At the PBEsol ΔSCF on r2SCAN+rVV10 geometries level, a Si atom (bonded to 3 H and N) of intact adsorbed SiH3(NMe2) on amorphous HfO₂ with a surface OH density of 6.7 nm⁻² (θ = 0.84 nm⁻²) (remark: not checked against measurements; one small patch, and a learned potential made the glass) shows a core-level Si 2p3/2 binding-energy shift (relative to Si bonded to 3 H and N in gaseous SiH3(NMe2)) of -0.86 eV. At the all-electron r2SCAN ΔSCF on r2SCAN+rVV10 geometries level, a Si atom (bonded to 4 F) of gaseous silicon tetrafluoride (SiF4) (isolated molecule) shows a core-level Si 2p3/2 binding-energy shift (relative to Si bonded to 4 H in gaseous SiH4) of 4.35 eV. At the r2SCAN ΔSCF on r2SCAN+rVV10 geometries level, a Si atom (in Cl3Si; bonded to 3 Cl, and to O of the surface) of the adsorbed product of the step Si2Cl6 → SiCl3* + SiCl3* (SiCl3 = trichlorosilyl) on O(2×2)/Ru(0001) surface with hcp-site O at 1/4 ML coverage (θ = 0.99 nm⁻²) (remark: not checked against measurements; the product may have lower forms) shows a core-level Si 2p3/2 binding-energy shift (relative to Si bonded to 3 Cl and Si in gaseous Si2Cl6, after adding the adsorbate-free surface's work function) of -1.53 eV, an initial-state part of the Si 2p3/2 shift (relative to Si bonded to 3 Cl and Si in gaseous Si2Cl6, after adding the adsorbate-free surface's work function) of 0.33 eV and a final-state (screening) part of the Si 2p3/2 shift (relative to Si bonded to 3 Cl and Si in gaseous Si2Cl6, after adding the adsorbate-free surface's work function) of -1.86 eV. According to r2SCAN ΔSCF on r2SCAN+rVV10 geometries, a Si atom (in a molecule with no bond to the surface; bonded to 4 O) of intact adsorbed Si(OEt)4 on NH₂/NH-terminated β-Si₃N₄(0001) with 6.0 NH₂ nm⁻² and 6.0 NH nm⁻² (θ = 0.67 nm⁻²) (remark: not checked against measurements) has a core-level Si 2p3/2 binding-energy shift (relative to Si bonded to 4 O in gaseous Si(OEt)4) of -0.60 eV, an initial-state part of the Si 2p3/2 shift (relative to Si bonded to 4 O in gaseous Si(OEt)4) of 0.17 eV and a final-state (screening) part of the Si 2p3/2 shift (relative to Si bonded to 4 O in gaseous Si(OEt)4) of -0.77 eV.